DFT results

tetragonal BaAlTe2F (space group P4/mmm), using the BaScTe2F cell parameters by r²SCAN → second-order elastic constant C33 58.94 GPa, second-order elastic constant C44 28.70 GPa, Poisson's ratio νH in the Hill approximation 0.207, longitudinal wave velocity of the polycrystalline aggregate 3.664 km/s, shear sound speed (polycrystalline) 2.228 km/s, Debye temperature from elastic constants 239.9 K
tetragonal La2ScInN (space group P4/mmm) by BEEF-vdW → second-order elastic constant C33 120.5 GPa, second-order elastic constant C44 52.43 GPa, Poisson's ratio νH in the Hill approximation 0.265, longitudinal wave velocity of the polycrystalline aggregate 4.492 km/s, shear sound speed (polycrystalline) 2.538 km/s, Debye temperature from elastic constants 289.2 K
SrHgS2O8 (space group R-3) by GGA-PBEsol → second-order elastic constant C33 68.12 GPa, second-order elastic constant C44 17.58 GPa, Poisson's ratio νH in the Hill approximation 0.357, longitudinal wave velocity of the polycrystalline aggregate 4.072 km/s, shear sound speed (polycrystalline) 1.919 km/s, Debye temperature from elastic constants 275.4 K
Ca2IrO4 (space group I4/mmm) by LDA → second-order elastic constant C33 346.7 GPa, second-order elastic constant C44 61.23 GPa, Poisson's ratio νH in the Hill approximation 0.342, longitudinal wave velocity of the polycrystalline aggregate 6.420 km/s, shear sound speed (polycrystalline) 3.148 km/s, Debye temperature from elastic constants 456.7 K
La5Ag2Sn (space group I4/mcm) by GGA-PBEsol → second-order elastic constant C33 60.10 GPa, second-order elastic constant C44 17.55 GPa, Poisson's ratio νH in the Hill approximation 0.342, longitudinal wave velocity of the polycrystalline aggregate 3.036 km/s, shear sound speed (polycrystalline) 1.488 km/s, Debye temperature from elastic constants 161.1 K
tetragonal BaScSiF (space group P4/nmm) by r²SCAN → second-order elastic constant C33 48.89 GPa, second-order elastic constant C44 21.83 GPa, Poisson's ratio νH in the Hill approximation 0.271, longitudinal wave velocity of the polycrystalline aggregate 4.466 km/s, shear sound speed (polycrystalline) 2.503 km/s, Debye temperature from elastic constants 283.1 K
trigonal Sc3As2S (space group P-3m1) by GGA-PBEsol → second-order elastic constant C33 158.0 GPa, second-order elastic constant C44 81.25 GPa, Poisson's ratio νH in the Hill approximation 0.230, longitudinal wave velocity of the polycrystalline aggregate 6.246 km/s, shear sound speed (polycrystalline) 3.699 km/s, Debye temperature from elastic constants 457.4 K
tetragonal KLaSn2O6 (space group P4/mmm) by r²SCAN → second-order elastic constant C33 321.1 GPa, second-order elastic constant C44 85.01 GPa, Poisson's ratio νH in the Hill approximation 0.263, longitudinal wave velocity of the polycrystalline aggregate 6.836 km/s, shear sound speed (polycrystalline) 3.879 km/s, Debye temperature from elastic constants 540.2 K